First-principles data

aqueous cleavage of the B-O bond of [B(OH)3-OSiH3]⁻ (a cluster model of borosilicate glass) by water (helped by H3PO4), reactants plus 3 explicit H2O, etchant conc. 1 M, dissociative mechanism
functional: LC-ωPBE-D3(BJ)/SMD//B3LYP-D4
remark: this method missed its lab check; the change with temperature is unreliable
log10 of the Eyring rate constant per bond (s⁻¹) at 80 °C and 1 M etchant: 5.8
log10 of the Eyring rate constant per bond (s⁻¹) at 160 °C and 1 M etchant: 7.0

Si(SiH3)(SnH3)(OH)-H + H2O2 reaction (aqueous Si-H oxidation, cluster model of SiGeSn), +3 explicit H2O, 1 M etchant, 1-step oxidation
functional: r2SCAN-D4/SMD//B3LYP-D4
remark: this method missed its lab check; the change with temperature is unreliable; B3LYP-D4 and ωB97M-V disagree, so the saddle may be misplaced; a lower path may exist
log10 of the Eyring rate constant per bond (s⁻¹) at 80 °C and 1 M etchant: -0.8

the aqueous oxidation of the Si-Si bond of SiH2F-SiH3 (a cluster model of silicon) by HO2⁻, 3 further explicit waters, etchant at 1 mol/L, multistep oxidation
functional: r2SCAN-D4/SMD//B3LYP-D4
remark: this method missed its lab check; the change with temperature is unreliable
log10 of the Eyring rate constant per bond (s⁻¹) at 80 °C and 1 M etchant: 9.0

cleavage of the Ge–O bond by H2O2 (O–O bond retained) in water for the Ge(OH)2F-OGe(OH)3 cluster model of GeO2, extra explicit waters: 3, etchant: 1 M, mechanism: associative
functional: LC-ωPBE-D3(BJ)/SMD//B3LYP-D4
remark: this method missed its lab check; the change with temperature is unreliable
log10 of the Eyring rate constant per bond (s⁻¹) at 80 °C and 1 M etchant: 4.2